DFT results

HfZrSe4 (P2/m) by SCAN (remark: doubtful: it includes the strain energy of another functional's geometry) -> formation energy -1.50 eV per atom
Zn₂AlNS₂ (#36) by PET-MAD-S 1.6 (machine-learned potential) -> formation energy -1.06 eV per atom
La5AgSe8 (I-4) by PET-MAD-S 1.6 (machine-learned potential) -> formation energy -2.10 eV per atom
ZrCo₇ intermetallic (#225) by PET-OMat-S (machine-learned potential) -> formation energy 0.02 eV per atom
HgS (mercury sulfide) (#160) by PET-OMAD-S (machine-learned potential) -> formation energy -0.19 eV per atom; vs expt.: HgS (α (cinnabar), P3121): formation enthalpy = -58.2 kJ/mol, or -0.302 eV/atom (298 K)
SrAu2P2 (I4/mmm) by r²SCAN -> formation energy -0.49 eV per atom
Be₄ZnSe₅ (beryllium zinc selenide) (#119) by GGA-PBEsol -> formation energy -0.76 eV per atom
HfGeW₂Si₂ (#38) by GGA-PBEsol -> formation energy -0.01 eV per atom
Ga3AlNAs3 (Pmm2) by PBEsol+D3 (remark: doubtful: it includes the strain energy of another functional's geometry) -> formation energy -0.30 eV per atom
BaSrCdP₂ (barium strontium cadmium phosphide) (#36) by PBEsol+D3(BJ) (remark: doubtful: it includes the strain energy of another functional's geometry) -> formation energy -0.94 eV per atom
MgCuP (P4/nmm) by HSE -> formation energy -0.52 eV per atom
Ni₃Li₃Ga₂ intermetallic (#47) by GGA-PBEsol -> formation energy -0.26 eV per atom
MnNi7 (Im-3m) by PET-OMat-S (machine-learned potential) -> formation energy 0.03 eV per atom
NaCdF₃ (sodium cadmium fluoride) (#221) by r2SCAN+rVV10 -> formation energy -2.49 eV per atom
Mg₂Hg₂S₃Te (#47) by r²SCAN -> formation energy -0.69 eV per atom
Ba₄YAsO₈ (#65) by GGA-PBEsol -> formation energy -2.73 eV per atom
Nb6GaPt (Pm-3) by GGA-PBEsol -> formation energy -0.33 eV per atom
Ni4In3Sn3Sb2 (R3m) by r²SCAN -> formation energy -0.16 eV per atom
PbVO₃ (lead vanadium oxide) (#11), FM by TM (remark: doubtful: it includes the strain energy of another functional's geometry) -> formation energy -1.98 eV per atom
Ta₄Ir intermetallic (#87) by SevenNet-0 (machine-learned potential) -> formation energy -0.32 eV per atom
Cs2ScAgCl6 (Fm-3m) by r²SCAN -> formation energy -2.09 eV per atom
InAl₂As₃ (indium aluminum arsenide) (#8), Cm-ordered by MACE-MPA-0+D3(BJ) (machine-learned potential) -> formation energy -0.33 eV per atom
Mg₄IrAuIn₂ intermetallic (#187) by vdW-DF-cx (remark: doubtful: it includes the strain energy of another functional's geometry) -> formation energy -0.31 eV per atom
Na2RbAsF6 (Fm-3m) by GGA-PBEsol -> formation energy -2.27 eV per atom
Ba₂BiSb₃O₈ (#8) by MACE-MPA-0+D3(BJ) (machine-learned potential) -> formation energy -2.01 eV per atom
Ta₆O (tantalum oxide) (#12) by SevenNet-l3i5 (machine-learned potential) -> formation energy -0.27 eV per atom
W2Pt2Se5Te3 (P3m1) by LDA (remark: doubtful: it includes the strain energy of another functional's geometry) -> formation energy -0.13 eV per atom
CaSc₂FeSe₆ (calcium scandium iron selenide) (#148) by WC (remark: doubtful: it includes the strain energy of another functional's geometry) -> formation energy -1.16 eV per atom
Na₂PbHfSe₄ (sodium lead hafnium selenide) (#10) by SCAN+rVV10 -> formation energy -1.20 eV per atom
AuCd₂InSe₄ (gold cadmium indium selenide) (#121) by MS0 -> formation energy -0.44 eV per atom
Fe₂PdPtTe₈ (iron palladium platinum telluride) (#12) by GGA-PBEsol -> formation energy -0.26 eV per atom
MgCd3SeTe3 (Amm2) by GGA-PBEsol -> formation energy -0.52 eV per atom